GdAg$_7$V$_8$F$_{48}$ (space group C2/m) was studied in HSE06, where its calculated band gap equals 0.4 eV.

Within HSE06, Zr$_{12}$Sn$_3$TcO$_{32}$ (space group Fmm2) is found to have a calculated band gap of 3.5 eV.

Within HSE06, Cu2MgSiS4 (space group Pmn21) is found to have a calculated band gap of 3.1 eV. In the lab, Cu2MgSiS4 (Pmn21) shows a band gap of 3.2 eV (orthorhombic).

Within r2SCAN+rVV10, Ba$_4$SnAs$_4$ (space group P4$_2$/nmc) is found to have a calculated band gap of 0.5 eV.

Ca$_3$Sn$_2$As$_2$Se$_2$ (space group R$\bar{3}$m) was studied in HSE06, where its calculated band gap equals 0.7 eV.

Ag$_2$ZnCl$_4$ (space group Fd$\bar{3}$m) was studied in LAK, where its calculated band gap equals 2.7 eV.

Within DD-RSH-CAM with spin-orbit coupling, ordered Mg$_{0.75}$Hg$_{0.25}$BeTe$_2$ (space group P$\bar{4}$) is found to have a calculated band gap of 2.4 eV.

WTeSe (space group P6$_3$mc) was studied in r2SCAN+rVV10, where its calculated band gap equals 0.9 eV.

Within HSE06, CaGeN$_2$ (space group R$\bar{3}$m) is found to have a calculated band gap of 3.2 eV.

CdAl$_2$Br$_8$ (space group Pc) was studied in HSE06, where its calculated band gap equals 4.4 eV.

BaGe$_3$O$_7$ (space group P2$_1$) was studied in HSE06, where its calculated band gap equals 5.0 eV.

LiGeSi$_3$As$_4$ (space group Pbam) was studied in HSE06, where its calculated band gap equals 1.2 eV.

Within HSE06, LaGaSb$_2$ (space group C222$_1$) is found to have a calculated band gap of 0.0 eV.

Hf$_2$Mo$_2$SiO$_{12}$ (space group Pbcn) was studied in HSE06, where its calculated band gap equals 4.3 eV.

Within r2SCAN+rVV10, CaSn2Sb2 (space group R-3m) is found to have a calculated band gap of 0.0 eV.

CaP$_2$O$_6$N$_2$H$_6$ (space group P2$_1$/c) was studied in HSE06, where its calculated band gap equals 7.5 eV.